First-principles data

[Ru(HO₂)₂(OH)(H₂O)₃]⁰(aq), octahedral, doublet, ligand bound by 2 O, protonated at O ×2; ligand, in any protonation state: peroxide / ωB97M-V/SMD//B3LYP-D4 with no outer waters / HOMO energy: -8.406 eV / LUMO energy (may be a diffuse state): 0.438 eV / continuum solvation energy: -179.4 kJ/mol / dipole moment: 4.47 D
Cu₂O(100) with bridging OH at an areal density of 5.6/nm², standing in for copper's native oxide, inhibitor layer of ethanol (bound by EtOH + OH* → C2H5O* + H2O), 1.43 nm² supercell, coverage of 0.7 molecules/nm² / r2SCAN+rVV10 / mean length of the O-Cu bonds to the surface: 1.84 Å / mean Bader charge of a molecule's largest adsorbed fragment: -0.60 e / change in the cell's dipole moment from the uninhibited surface (positive if its positive end points outward): 0.08 e Å
nickel monoaluminide (NiAl) (space group Pm3̄m), free-standing (110) slab, 0.61 nm thick,, 3 ML thick / r2SCAN meta-GGA (remark: not checked against measurements) / excess energy over the bulk crystal (0 K): 0.430 eV/atom / excess energy per nominal surface area (0 K): 1.79 J/m²
second transition state in the aqueous cleavage of the Si-N bond of Si(NHSiH3)3-NH2 (a cluster model of silicon nitride) by water (helped by F⁻), 3 further explicit waters, etchant at 1 mol/L, associative path; at this point: Si-N breaks / ωB97M-V/SMD//B3LYP-D4 / Si-N Wiberg bond order (bond to the leaving group): 0.20 / intrinsic atomic orbital charge on the central Si: 1.73 e / intrinsic atomic orbital charge on the leaving N: -0.81 e
ZnInGaO4 (space group R3m), La on In's site, ordered model, neutral, 1e20 defects/cm³, averaged over directions / r2SCAN + T-matrix and Boltzmann transport (remark: this method missed its lab check; the real, disordered material conducts heat much less well) / lattice thermal conductivity at 300 K (with only the defect's mass change): 24.5 W/(m K) / lattice thermal conductivity at 300 K (with only the defect's force-constant change): 22.6 W/(m K)
non-crystalline HfO₂ with 6.7 F atoms per square nanometre, reaction Hf* + F* + HNMe2(g) → Hf(NMe2)* + HF(g) at a top Hf atom (originally bonded to 5 F and 1 O), A = 1.19 nm² per surface cell / RPBE//r2SCAN+rVV10 (remark: not checked against measurements; one patch of a glass that a learned potential made; the surface is metastable, as it has a lower form) / reaction energy of the ligand's uptake: 1.36 eV
wurtzite Al0.67Sc0.33N with Zn on 12.5% of the cation sites and compensating vacancies on 4.17% of the N sites, stress-free, one quasi-random Al26Sc16Zn6N46 cell, uniform polarization reversal through the layered hexagonal structure / DFT (PBEsol) / spontaneous polarization (half the charge switched along c): 84.0 μC/cm²
reaction Ru(cymene)(tmm)(g) + 2 (CH3)3CNH2(g) → Ru(s) + 10 C2H4(g) + 2 HCN(g), cymene: p-cymene, tmm: trimethylenemethane / RPBE//rev-vdW-DF2 (remark: this method missed its lab check, putting depositions too far uphill) / electronic reaction energy: 7.62 eV / reaction free energy with each gas at 1 bar (200 °C): -0.43 eV / reaction free energy with each gas at 1 bar (300 °C): -1.92 eV / reaction free energy with each gas at 1 bar (400 °C): -3.38 eV
Al_i in amorphous Nb₂O₅, charge state +3, EF at midgap, averaged over the lowest-energy site of each cell / HSE06 on r2SCAN geometries (remark: not checked against measurements; a learned potential made the glass) / solution energy (against a free Al atom): -10.68 eV
B4 zinc oxide, N dopant on an O site, energetically preferred configuration in each charge state / DD-r2SCAN (remark: not checked against measurements) / relaxation volume (charge -1, Fermi level at the valence band top): 0.7 Å³ / relaxation volume (charge -1, Fermi level at the conduction band bottom): -1.8 Å³ / slope of the formation energy with tensile biaxial strain in the (001) plane (charge -1, Fermi level at the valence band top): 5 meV/% / slope of the formation energy with tensile strain under uniaxial stress along [100] (charge -1, Fermi level at the valence band top): 1 meV/%
amorphous Ga-Zn oxide (Ga:Zn = 5:1), Ga atom (bonded to 4 O; 3.30 Å from the defect) at an O vacancy holding one H (charge +1; as H on metal; the missing O was bonded to 2 Ga and 1 Zn; nearest metals Ga at 1.9 Å, Ga at 2.0 Å, Ga at 3.2 Å, Ga at 3.3 Å and Zn at 3.5 Å) / HSE06 on r2SCAN geometries (remark: such values missed their lab check; a learned potential made the glass) / quadrupole coupling C_Q of ⁷¹Ga: -17.4 MHz
amorphous SiO₂ with 4.1×10¹⁴ OH/cm², reaction O-H* + MoOF4 → O-MoF4(OH)*, 10 Pa gas pressure, 1.45 nm² cell / transition-state theory on r2SCAN+rVV10 (remark: this method missed its lab check on sticking probabilities; one patch of a glass that a learned potential made; the slab has a lower form; with estimated vibrations) / log10 of the prefactor of the reaction from the adsorbed state in s⁻¹ (250 °C): 12.5 / log10 of the rate constant of the reaction from the adsorbed state in s⁻¹ (250 °C): 6.5
reaction Mo((CH3)3CNH)((CH3)3CN)(NH3)* → Mo((CH3)3CNH)((CH3)3CN)(NH2)* + H* on Mo/N-terminated β-Mo2N(001) / optB88-vdW//rev-vdW-DF2 (remark: this method puts whole depositions too far uphill; the program warned about an electronic state) / reaction energy (each species adsorbed separately): -0.59 eV
CoCp(CO)2 adsorbed on Si0.5Ge0.5(100)-(2×1), with one H on each dimer atom, adsorbed as the whole molecule, 0.82 per square nanometre / HSE06-D3//r2SCAN+rVV10 (remark: not checked against measurements; one random arrangement of the alloy) / adsorption energy (negative if bound): -0.52 eV
an isolated pair of neutral Re and Pt atoms, lowest electronic state found, spin-unrestricted / scalar-relativistic Hartree-Fock (remark: unlike r2SCAN's) / net number of unpaired spins (1.4 Å apart): 3
w-aluminum nitride, Al monovacancy, charge -2, spin 1/2, about Cs symmetry, nucleus: Al with 4 N at 1.87 to 1.90 Å, 1.87 Å from the atom with the most spin, mean of 2 alike / HSE06 hybrid DFT (remark: the isotropic part lacks core polarization) / principal ²⁷Al hyperfine value (smallest in size): -26.9 MHz / principal ²⁷Al hyperfine value (middle in size): -30.2 MHz / principal ²⁷Al hyperfine value (largest in size): -30.8 MHz
wurtzite GaN (space group P63mc), P on N's site next to interstitial H, charge +1, Cs symmetry, local vibrational mode: the 2nd highest of 6 found about its light atoms, a bend or wag of H across its bond to N / r2SCAN meta-GGA (remark: the structure may be metastable in r2SCAN) / harmonic wavenumber: 1103 cm-1 / harmonic wavenumber (D in place of the defect's H): 810 cm-1 / harmonic wavenumber (¹⁵N in place of ¹⁴N at an N 1.02 Å from the defect's H): 1102 cm-1
bcc Mo(110) / Rh2Si-terminated MnP-type RhSi(101) junction, layers listed bottom to top, 8:2 commensurate supercell, up to 2.7% strain, close-packed directions misaligned by 4° between successive crystals / PBEsol + Landauer transport (remark: the same calculation in r2SCAN missed its lab check on sharp joins of pure metals; an idealized interface; sensitive to the cell, as the crystal has few channels) / specific resistance: 7.08 fΩ m² / mean electron reflection probability (incident from the lower Mo): 92.0 % / mean electron reflection probability (incident from the upper RhSi): 47.5 % / Landauer conductance per area: 0.09849 ×10¹⁵ S/m²
the L12 Al3Sc(111) / 3 atomic planes of Ta-terminated rock-salt TaN(111) / L12 Al3Sc(111) junction, listed from the bottom up, matched at 4:13:4 surface cells, strained by up to 2.1%, each crystal's close-packed rows turned from the last one's by 14° then 14°, the two leads aligned / LAK + Landauer transport (remark: the same calculation in r2SCAN missed its lab check on sharp joins of pure metals; an idealized interface) / specific resistance: 2.45 fΩ m² / mean electron reflection probability: 56.9 % / Landauer conductance per area: 0.2326 ×10¹⁵ S/m²
MgIn (space group P4/mmm) / r2SCAN with spin–orbit coupling + Boltzmann transport (remark: the same calculation in r2SCAN missed its lab check) / phonon-limited resistivity at 295 K (along a): 5.29 μΩ cm / phonon-limited resistivity at 295 K (along c): 6.36 μΩ cm / phonon-limited resistivity at 295 K (averaged over directions): 5.61 μΩ cm
copper dialuminide (CuAl₂) (space group I4/mcm), Cu-on-Al antisite defect / RPBE + defect scattering theory (remark: not checked against measurements) / residual resistivity in the dilute limit (averaged over directions): 2.19 μΩ cm per at.%
aqueous cleavage of the Si-O bond of Si(OH)2-O in the ring Si(OH)2O(Si(OH)2O) (a cluster model of strained SiO2) by water (helped by H3PO4), 3 added explicit waters, c(etchant) = 1 mol/L, along the associative path / PBE0-D3(BJ)/SMD//B3LYP-D4 (remark: this method missed its lab check; the change with temperature is unreliable) / log10 of the Eyring rate per bond in s⁻¹ (80 °C, 1 mol/L of etchant): 7.5 / log10 of the Eyring rate per bond in s⁻¹ (160 °C, 1 mol/L of etchant): 6.3
clean Cu(111), Br atom (bonded to Hf, and to 2 Cu of the surface; one of 2 alike) of intact adsorbed HfBr4, θ = 1.14 nm⁻² / PBEsol ΔSCF on r2SCAN+rVV10 geometries (remark: its lab check passed, but had no case like this) / core-level Br 3d5/2 binding energy (from the Fermi level, calibrated to one measured line): 69.05 eV
RP-phase Sr₂ZrO₄, single-domain (001) film, +2% epitaxial strain, P42/ncm phase, parent Ruddlesden-Popper axes a ≤ b, T = 0 K, fixed strain / DFT-LDA (remark: not checked against measurements) / permittivity between fields of ±1 MV/cm (normal to the film): 13.4 / polarization induced by 1 MV/cm (normal to the film): 1.09 μC/cm² / energy density stored at 1 MV/cm (normal to the film): 0.55 J/cm³